Calculated properties

We ran HSE06 on rhombohedral GaNaO₂ (No. 166) and found that its calculated minimum direct band gap is 5.24 eV.

When triclinic ordered ZnPSe₀.₅S₂.₅ (No. 2) is calculated with HSE06+D3, the calculated minimum direct band gap is 3.33 eV, the ρ is 3.71 g/cm3 and the formation energy with respect to competing phases is 3 meV/atom.

When Nd3AlTi3O12 (P1) is calculated with HSE06 (remark: 4f levels left out), the calculated minimum direct band gap is 3.92 eV.

When Ga2TeS2 (I41md) is calculated with HSE06, the calculated minimum direct band gap is 3.16 eV.

We ran HSE06 on monoclinic SnBaI₄ (No. 12) and found that its calculated minimum direct band gap is 3.19 eV.

When K2Tl10U3O15 (Cm) is calculated with HSE06, the calculated minimum direct band gap is 2.81 eV.

We ran HSE06 on spinel Al₂ZnSe₄ and found that its calculated minimum direct band gap is 2.57 eV. Measurements on Al2ZnSe4 (I-4) find a band gap of 3.68 eV (single crystal, 10 K, direct, from A exciton series limit, E||c, excitonic reflection spectra).

We ran r2SCAN on cubic Ca₂NH (No. 227) and found that its calculated minimum direct band gap is 1.96 eV.

When PbPt2O6 (P-31m) is calculated with HSE06, the calculated minimum direct band gap is 3.09 eV.

When Au3I2Br (Cmme) is calculated with HSE06, the calculated minimum direct band gap is 2.23 eV.

When orthorhombic SnZnS₃ (No. 36) is calculated with HSE06, the calculated minimum direct band gap is 1.05 eV.

When orthorhombic ThCeAsTe₂ (No. 63) is calculated with r2SCAN, the calculated minimum direct band gap is 0.12 eV.